First-principles data

a-SiO$_{2}$ with a surface OH coverage of 4.1 per nm², reaction O-H* + MoCl5 → O-MoCl4* + HCl at a full inhibitor layer of butylphosphonic acid (bound by BuPO3H2 + OH* → PC4H10O3* + H2O; 3.4 per nm²), less one molecule per cell,, 10 Pa gas pressure, 1.45 nm² cell by transition-state theory on rev-vdW-DF2//r2SCAN+rVV10 (remark: not checked against measurements; from a constrained structure, not a true saddle; one patch of a glass that a learned potential made; the slab has a lower form; with estimated vibrations) => log10 of the rate constant of the reaction from the adsorbed state in s⁻¹ (400 °C) -1.8